At the r2SCAN level, phosphorus incorporated on the sulfur sublattice (site 5 of 6) in hafnium niobium tin sulfide (HfNbSnS6) (P3m1, no. 156) (sublattice concentration 1/24) (remark: doubtful: it includes the strain energy of another functional's geometry) shows an energy of substitution of 1.48 eV. At the r²SCAN+rVV10 level, cadmium incorporated on the zinc sublattice in ordered Mg0.5Zn0.5Sn0.5Ge0.5O3 (R3, no. 146) (sublattice concentration 1/4) shows an energy of substitution of 0.89 eV. According to PBEsol, germanium incorporated on the silicon sublattice (site 1 of 2) in ordered Hf0.5Zr0.5SiO4 (I-4m2, no. 119) (sublattice concentration 1/6) has an energy of substitution of 3.73 eV. According to r2SCAN, As substituting for Te in wurtzite CdTe (P63mc) (1 in 18) (remark: doubtful: it includes the strain energy of another functional's geometry) has an energy of substitution of 1.63 eV. According to vdW-DF, P substituting for O (5-fold site) in RbLaTiO4 (I4mm) (1 in 20) (remark: doubtful: it includes the strain energy of another functional's geometry) has an energy of substitution of 6.59 eV. At the r²SCAN+rVV10 level, Co substituting for Pt in fluorite-type PtGa2 (Fm-3m) (1 in 8) (remark: doubtful: it includes the strain energy of another functional's geometry) shows an energy of substitution of 1.50 eV. At the SevenNet-l3i5 (machine-learned potential) level, phosphorus incorporated on the sulfur sublattice in CoSSb (P213, no. 198) (sublattice concentration 1/16) shows an energy of substitution of 0.07 eV. At the r2SCAN level, copper incorporated on the zinc sublattice (site 2 of 2) in ordered Mg0.2Zn0.8O (I4/mmm, no. 139) (sublattice concentration 1/20) shows an energy of substitution of 2.09 eV. According to rev-vdW-DF2, Cl substituting for S (next to 3 Mo) in TiMoS2Te2 (P3m1) (1 in 8) has an energy of substitution of 0.50 eV. At the r2SCAN level, iron incorporated on the copper sublattice (site 1 of 5) in intermetallic Cu7Zn (P2/m, no. 10) (sublattice concentration 1/28) (remark: doubtful: it includes the strain energy of another functional's geometry) shows an energy of substitution of 0.70 eV. According to WC, lead incorporated on the lithium sublattice in lithium hydride (LiH) (R-3m, no. 166) (1-in-16 doping, with -2.4% equibiaxial strain parallel to (111)) (remark: doubtful: it includes the strain energy of another functional's geometry) has an energy of substitution of 4.79 eV. At the PBEsol level, Ta substituting for Zr (4-fold site) in Zr3GeO8 (I-42m) (1 in 6) (remark: doubtful: it includes the strain energy of another functional's geometry) shows an energy of substitution of 3.27 eV. At the PBE level, C substituting for N (site 1 of 6) in Hf2TiNb3N6 (P3m1) (1 in 24) shows an energy of substitution of 1.15 eV. According to PET-OMat-S (machine-learned potential), manganese incorporated on the titanium sublattice in titanium cobalt nickel silicide (Ti2CoNiSi8) (Cmmm, no. 65) (sublattice concentration 1/4) has an energy of substitution of 1.16 eV. According to PBEsol, zirconium incorporated on the bismuth sublattice in sodium bismuth oxide (Na3BiO4) (P2/c, no. 13) (sublattice concentration 1/4) has an energy of substitution of -5.53 eV. According to PBE+D3(BJ), As substituting for Ge (next to 4 Ge) in Ge3C (P-3m1) (1 in 24) (remark: doubtful: it includes the strain energy of another functional's geometry) has an energy of substitution of 0.41 eV. At the PBEsol level, phosphorus incorporated on the oxygen sublattice (site 3 of 8) in hafnium titanium vanadium oxide (Hf2TiVO8) (Pm, no. 6) (sublattice concentration 1/16) (remark: doubtful) shows an energy of substitution of 4.98 eV. According to MACE-MPA-0+D3(BJ) (machine-learned potential), Sn substituting for Ga (site 2 of 2) in In2Ga2Se3Te (P3m1) (1 in 8) has an energy of substitution of 0.45 eV. At the rVV10 level, arsenic incorporated on the tellurium sublattice (site 2 of 3) in MoSTe3V (P3m1, no. 156) (sublattice concentration 1/12) shows an energy of substitution of 0.60 eV. At the SevenNet-0 (machine-learned potential) level, antimony incorporated on the germanium sublattice (site 1 of 2) in GeN4Si2 (Pm, no. 6) (sublattice concentration 1/4) shows an energy of substitution of 2.72 eV. At the AM05 level, indium incorporated on the aluminum sublattice in intermetallic MoRu2Al (Fm-3m, no. 225) (sublattice concentration 1/8) (remark: doubtful: it includes the strain energy of another functional's geometry) shows an energy of substitution of 1.87 eV. According to PBE+D3(BJ), iodine incorporated on the sulfur sublattice in CuGaSSe (Cc, no. 9) (+0.75% (001) epitaxial strain ({001} in tetragonal indexing), dopant fraction 1/8) (remark: doubtful: it includes the strain energy of another functional's geometry) has an energy of substitution of 1.88 eV. According to MACE-MPA-0 (machine-learned potential), tungsten incorporated on the titanium sublattice in ordered Zr0.75Ti0.25N (Pm-3m, no. 221) (sublattice concentration 1/4) has an energy of substitution of 2.94 eV. According to PBE+D3(BJ), gallium incorporated on the aluminum sublattice in ordered AlAs0.5P0.5 (P-4m2, no. 115) (sublattice concentration 1/16) (remark: doubtful: it includes the strain energy of another functional's geometry) has an energy of substitution of 0.32 eV.